{"compound": "AlWSi", "space_group": "Fdd2, no. 43", "method": "r2SCAN meta-GGA", "elastic constant C11 [GPa]": 443, "elastic constant C12 [GPa]": 126, "elastic constant C13 [GPa]": 76.0, "elastic constant C22 [GPa]": 471, "elastic constant C23 [GPa]": 94.8, "elastic constant C33 [GPa]": 361}
{"compound": "Zn₉Ag₂Ca₃", "space_group": "Immm, no. 71", "method": "r2SCAN meta-GGA", "elastic constant C44 [GPa]": 27.5, "elastic constant C55 [GPa]": 31.3, "elastic constant C66 [GPa]": 41.8}
{"compound": "ErRuSi", "space_group": "Pnma", "method": "r2SCAN meta-GGA", "elastic constant C44 [GPa]": 71.1, "elastic constant C55 [GPa]": 50.7, "elastic constant C66 [GPa]": 86.2}
{"compound": "Al₂PtIrCo₂Mn₂", "space_group": "P4̄m2, no. 115", "method": "r2SCAN meta-GGA", "elastic constant C11 [GPa]": 349, "elastic constant C12 [GPa]": 73.7, "elastic constant C13 [GPa]": 155, "elastic constant C33 [GPa]": 269, "elastic constant C44 [GPa]": 136, "elastic constant C66 [GPa]": 54.7}
{"compound": "Y4CuTe2Se", "space_group": "P2/m", "method": "r2SCAN+rVV10", "elastic constant C44 [GPa]": 44.1, "elastic constant C55 [GPa]": 47.1, "elastic constant C66 [GPa]": 36.4, "elastic constant C15 [GPa]": -17.4, "elastic constant C25 [GPa]": 22.9, "elastic constant C35 [GPa]": -0.8}
{"compound": "CaMn₂P₄O₁₄", "space_group": "P1, no. 1", "method": "r2SCAN+U", "elastic constant C44 [GPa]": 18.9, "elastic constant C55 [GPa]": 21.6, "elastic constant C66 [GPa]": 23.4, "elastic constant C14 [GPa]": 7.1, "elastic constant C15 [GPa]": -5.5, "elastic constant C16 [GPa]": -1.5}
{"compound": "In₃BiS₆", "space_group": "P2₁/m, no. 11", "method": "r2SCAN+rVV10", "elastic constant C44 [GPa]": 14.9, "elastic constant C55 [GPa]": 23.0, "elastic constant C66 [GPa]": 23.7, "elastic constant C15 [GPa]": -17.7, "elastic constant C25 [GPa]": -7.6, "elastic constant C35 [GPa]": -15.5}
{"compound": "AlY₂LaN", "space_group": "P4/mmm, no. 123", "method": "r2SCAN meta-GGA", "elastic constant C11 [GPa]": 165, "elastic constant C12 [GPa]": 52.9, "elastic constant C13 [GPa]": 35.7, "elastic constant C33 [GPa]": 173, "elastic constant C44 [GPa]": 48.8, "elastic constant C66 [GPa]": 73.3}